Computed values

DFT-HSE06 gives a (100) slab of ZrAl2Si (zirconium aluminum silicide) (I4/mmm) (film 3.8 angstroms in thickness) (remark: doubtful) an E_vac − E_F of 4.42 eV.

OFR2 predicts that the (311) surface of Ni2B (Fm-3m) (8.7 Å film) has an E_vac − E_F of 4.49 eV.

DFT-PBEsol predicts that a (110) slab of Co-Pt-Ni compound Co2Pt2Ni7 (C2/m) (film 9.7 angstroms in thickness) has an E_vac − E_F of 4.71 eV.

DFT-r2SCAN predicts that a (001) slab of Sc-Zr compound ScZr8 (I4/mmm) (film 8.8 angstroms in thickness) has an E_vac − E_F of 3.76 eV.

HSE12s predicts that the (100) surface of CaPt2GaSi (P4/nmm) (8.3 Å film) has an E_vac − E_F of 3.94 eV.

DFT-PBEsol predicts that the (010) surface of La3Pt4Ge2 (C2/m) (6.5 Å film) has an E_vac − E_F of 3.69 eV.

r²SCAN+rVV10 predicts that a (10-10) slab of Ta-Co-Sn compound Ta2Co3Sn (P6_3/mmc) (film 12.9 angstroms in thickness) has an E_vac − E_F of 4.57 eV.

BEEF-vdW gives a (100) slab of Ir-Pt-Pd compound IrPt4Pd3 (I4/mmm) (film 9.7 angstroms in thickness) an E_vac − E_F of 5.59 eV.

DFT-PBEsol predicts that a (110) slab of ZrTa2NbN4 (zirconium tantalum niobium nitride) (P4mm) (film 4.4 angstroms in thickness) has an E_vac − E_F of 3.23 eV.

vdW-DF3-opt2 gives a (110) slab of Ir2O2F3 (C2/c) (film 8.7 angstroms in thickness) an E_vac − E_F of 5.87 eV.

DFT-HSE06 gives a slab cut parallel to the (110) plane of Ru-Pd-Ga compound RuPdGa2 (~9 Å thick, outermost Ga replaced by In) an E_vac − E_F of 4.33 eV.

DFT-PBEsol gives a (110) slab of La-Rh-Sn compound La2RhSn4 (Amm2) (film 4.8 angstroms in thickness) an E_vac − E_F of 3.46 eV.

DFT-PBEsol gives the (010) surface of TaRuSi (Pnma) (7.7 Å film) an E_vac − E_F of 4.77 eV.

DFT-r2SCAN predicts that the (11-20) surface of TiNb3C2As2 (P3m1) (6.5 Å film) has an E_vac − E_F of 4.19 eV.

DFT-r2SCAN predicts that a (11-20) slab of Pd-Cu-Sn compound PdCu2Sn2 (P-6m2) (film 4.4 angstroms in thickness) has an E_vac − E_F of 4.63 eV.

DFT-r2SCAN gives the (100) surface of NbRu5 (Cmmm) (5.7 Å film) an E_vac − E_F of 4.69 eV.

r²SCAN+SOC gives a (001) slab of Ba-Mg-Ag compound BaMgAg (Pnma) (film 13.5 angstroms in thickness) an E_vac − E_F of 2.22 eV.

DFT-r2SCAN predicts that the (001) surface of CaZrP (P4/nmm) (7.7 Å film) (remark: doubtful) has an E_vac − E_F of 1.98 eV.

r²SCAN+D4 predicts that the (101) surface of Ag4Al (I4/m) (10.2 Å film) has an E_vac − E_F of 4.16 eV.

BLYP gives a (100) slab of Sr-Mg-Ag compound SrMg2Ag4 (I4/mmm) (film 3.6 angstroms in thickness) an E_vac − E_F of 3.98 eV.

DFT-r2SCAN predicts that a (100) slab of Ag3Te (silver telluride) (I4/mmm) (film 10.7 angstroms in thickness) has an E_vac − E_F of 4.29 eV.

MS-PBEl predicts that a slab cut parallel to the (101) plane of Rh-Sn compound RhSn2 (~11 Å thick, outermost Sn replaced by Ge) has an E_vac − E_F of 4.41 eV.

r²SCAN+SOC predicts that a (100) slab of Zr2TaGe2 (zirconium tantalum germanide) (P4/mbm) (film 10.4 angstroms in thickness) has an E_vac − E_F of 3.79 eV.

DFT-HSE06 predicts that a (101) slab of Ca4SnP (calcium tin phosphide) (P4/mmm) (film 4.1 angstroms in thickness) has an E_vac − E_F of 2.22 eV.